First-principles data

Calculations on the reaction dmap* → CH3N(CH2)CH2CH(CH3)O* + H* on Al/Cu-terminated θ-CuAl2(101) (dmap: 1-dimethylamino-2-propoxide) with harmonic transition-state theory on optB88-vdW//rev-vdW-DF2 (remark: the same calculation in rev-vdW-DF2 missed its lab check on barriers) yield a log10(k$_{f}$/s⁻¹) at 200 °C of -4.6, a log10(k$_{f}$/s⁻¹) at 300 °C of -1.6 and a log10(k$_{f}$/s⁻¹) at 400 °C of 0.6.
Calculations on the reaction SiI3CH3* → SiI2CH3* + I* on Sc/Si-terminated ScSi(010) (axes c < a < b) with harmonic transition-state theory on RPBE//rev-vdW-DF2 (remark: it probably has a faster way to split; an earlier saddle may be higher; a reactant or product has no intact minimum) yield a log10 of the reverse rate constant in s⁻¹ at 300 °C, per site at unit coverages of -1.5.
Calculations on gaseous Sn(OH)(iPr-amd) (name: (N,N'-diisopropylacetamidinato)(hydroxo)tin) with ωB97M-V//ωB97X-D3(BJ) (remark: not checked against measurements) yield a vertical ionization potential of 7.72 eV and an adiabatic ionization potential of 7.26 eV.
With LAK on r2SCAN geometries, we obtain for SiGe (F-43m) with Zn on 6.25% of the Si sites (1.5×10²¹ cm⁻³) (ordered alloy, periodic array of neutral dopants, at the undoped r2SCAN lattice, no spin-orbit coupling) (remark: not checked against measurements; the band is ill-defined at some k-points; the mass is rough, as the band is strongly mixed) a Fermi velocity relative to that of the undoped band, corrected for supercell zone folding of 0.96.
With harmonic transition-state theory on optB88-vdW//rev-vdW-DF2, we obtain for the reaction AlH2(EtCp)* → AlH2* + (EtCp)* on Al/Ru-terminated RuAl(110) (remark: the same calculation in rev-vdW-DF2 missed its lab check on barriers; an adsorbate's ring lies on the surface, and has nearly left its metal; close to its periodic image, so may depend on the cell's size; the barrier may be too low, as DFT didn't follow the whole path) a log10(k$_{f}$/s⁻¹) at 200 °C of -0.3, a log10(k$_{f}$/s⁻¹) at 300 °C of 2.1 and a log10(k$_{f}$/s⁻¹) at 400 °C of 3.8.
With rev-vdW-DF2//r2SCAN+rVV10, we obtain for the reaction Cl* + H* → HCl(g) (recombinative desorption) at two neighbouring top atoms (Al-Cl and Al-H) on H-passivated AlN(0001), except at the reaction site (3/4 ML H, 1.00 nm² supercell) (remark: not checked against measurements) an overall reaction energy, products separated of 3.96 eV.
With PBE0-D3(BJ)/SMD//B3LYP-D4, we obtain for the process HF + Al(OH)$_{2}$(AsH$_{2}$)(H$_{2}$O) → AsH$_{3}$ + AlF(OH)$_{2}$(H$_{2}$O) in the aqueous phase (in pure water, 1 M undissociated molecules, continuum solvation only) (remark: checked against only a few measurements; the continuum hydrates HF too weakly) a Δ$_{r}$G(25 °C) of -128.6 kJ mol⁻¹.
Calculations on As-site N neighboring a vacancy on the Ga sublattice in ZB gallium(III) arsenide (charge -1, C3v symmetry, local vibrational mode: the highest of 2, 2-fold degenerate) with PBEsol at r2SCAN's lattice (remark: the ground state's spin is unsure; the cell may be too small) yield a harmonic frequency calculated in the 64-atom host supercell with one k-point of 602 cm-1.
With RPBE, we obtain for Si/Ta(100) (single adatom) (remark: the same calculation in r2SCAN+rVV10 missed its lab check on barriers) a hopping barrier along the easiest diffusion direction of 2.212 eV and an E$_{a}$ (exchange mechanism, adatom with surface atom) of 2.344 eV.
Calculations on decomposition of adsorbed SiF$_{2}$N(CH$_{3}$)$_{2}$ to adsorbed N(CH$_{3}$)$_{2}$ and adsorbed SiF$_{2}$ on Si/Ti-terminated Ti$_{5}$Si$_{3}$(0001) with rev-vdW-DF2 (remark: the program warned about an electronic state; the barrier may be too low, as DFT didn't follow the whole path) yield a length of the breaking N-Si bond in the transition state of 3.37 angstrom, an imaginary frequency of the transition state (magnitude, rigid slab) of 103 cm-1, a net charge on the adsorbate at the saddle point (Bader partitioning) of -1.27 e and a ΔE$_{ZPE}$‡ for the forward reaction of -0.06 eV.
Calculations on the aqueous cleavage of the Si-N bond of Si(NH$_{2}$)$_{2}$(OH)-NHSiH$_{3}$ (a cluster model of silicon nitride) by acetic acid (with 3 extra explicit water molecules and 1 M etchant, via an associative route other than the lowest route identified) with ωB97M-V/C-PCM//B3LYP-D4 (remark: this method missed its lab check; ωB97M-V's Si-N barriers are far below those from measured etch rates) yield a Gibbs free energy barrier at 25 °C (largest rise from the reactants or any preceding minimum) of 68.6 kJ mol⁻¹.
With r2SCAN on r2SCAN+rVV10 geometries, we obtain for a C atom (in C12H29N3Ta; bonded to 3 H and C; 4.4 Å above the adsorbate-free surface's top heavy atom; one of 5 alike) of reacted Ta(NtBu)(NEt2)3 (split into C12H29N3Ta (on Si) and C4H10N (on Si)) on bare Si(100) in the p(2×2) buckled-dimer reconstruction (θ = 0.42 nm⁻²) (remark: other products may be lower) a Q$_{Bader}$ of C (ground state) of -0.03 e, a C Bader charge (core-hole state, incl. hole charge) of -1.10 e, an increase in the adsorbate's Bader electron population with the core hole (an overestimate of the charge transfer) of 0.25 and an initial-state C 1s CLS range over like atoms (max − min) of 0.18 eV.
With ωB97X-D3(BJ), we obtain for the gas-phase conversion of the N,N'-dimethylacetamidinate complex Rh(Me-amd)(CO)$_{2}$ to RhH(Me-amd)(PH$_{2}$)(CO)$_{2}$ by oxidative addition of PH$_{3}$ (Me-amd: N,N'-dimethylacetamidinate) a ΔS$_{rxn}$ at 298 K and 1 bar of -149.3 J/(mol K) and a zero-point vibrational energy contribution to the heat of reaction of 6.9 kJ mol⁻¹.
Calculations on the reaction Y* + 3 F* + 3 Sn(acac)2(g) → Y(acac)3(g) + 3 SnF(acac)(g) at the added Y atom (originally bonded to 6 F) on YF$_{3}$(010) + 1 YF$_{3}$ unit (surface area of 1.66 nm² per cell) with rev-vdW-DF2//r2SCAN+rVV10 (remark: r2SCAN+rVV10 missed its lab check on which materials etch) yield an overall reaction energy, normalized per atom removed of 1.09 eV.
Calculations on the polar Pca2₁ phase of HfO$_{2}$ doped with C on 1.56% of anion sites and compensated by vacancies on 1.56% of O sites (fully relaxed Hf$_{32}$CO$_{62}$ supercell) with DFT-r2SCAN (remark: not checked against measurements) yield a cell length a of 5.227 angstrom, a unit-cell parameter b of 5.049 angstrom and a c-axis lattice parameter of 5.079 angstrom.
With PBE0-D3(BJ)/SMD//B3LYP-D4, we obtain for HF$_{2}$⁻-induced cleavage of the Si-C bond of SiF$_{3}$-CH$_{2}$F in water (cluster model of an as-deposited or plasma-treated low-k film) (3 extra explicit H2O, [etchant] = 1 M, associative pathway) (remark: this method missed its lab check) a G(first intermediate, adduct) − G(separated reactants) at 25 °C of -22.8 kJ mol⁻¹, a free energy of the second transition state (Si–F bond formation and hydrogen transfer) with respect to the isolated reactants at 25 °C of 9.4 kJ mol⁻¹, a Gibbs free energy of the second intermediate (adduct) relative to the separated reactants at 25 °C of -2.7 kJ mol⁻¹, a Gibbs energy of the third transition state relative to the separated reactants (Si-C breaks and 2 H transfers, 25 °C) of 78.4 kJ/mol and a G(product complex) − G(separated reactants) at 25 °C of -138.6 kJ mol⁻¹.